At the HSE06 level, an O vacancy near the interface of amorphous SiO2 on amorphous InGaZnO4 (model 2) (5.7 Å into the amorphous SiO2 from interface 2, at a site bonded to 2 Si) (remark: one site in one model) shows a net spin moment (charge state 0) of 0.00 μB and a shortest distance across the vacancy, Si-Si (charge state 0) of 2.41 Å.